First-principles data

Li at the Σ5 (210)[001] symmetric tilt grain boundary in bcc Mo (one solute atom per 0.89 nm²) was studied in r2SCAN (remark: not checked against measurements), where its FS segregation energy with the solute in its most stable site on either fracture surface, substitutional site in bulk Mo as zero (negative = bound) equals -2.50 eV.